Si5C3Ge2 (I-4m2), +0.8% isotropic strain within the (001) plane / DFT-r2SCAN / lowest optical phonon at the zone centre (negative if imaginary) 88.12 cm⁻¹
Sr2MgLi (P4mm) / DFT-PBEsol / lowest optical phonon at the zone centre (negative if imaginary) 63.47 cm⁻¹ / resistivity from phonons at 300 K (in the basal plane) 17.11 μΩ cm / resistivity from phonons at 300 K (along c) 20.98 μΩ cm / electron-phonon coupling constant λ 0.169 / electrons' mean free path at 300 K 14.85 nm
ZnPtAs (F-43m) / DFT-HSE06 / lowest optical phonon at the zone centre (negative if imaginary) 136.7 cm⁻¹
MnSi4 (Im-3m) / DFT-PBEsol / lowest optical phonon at the zone centre (negative if imaginary) -110.8 cm⁻¹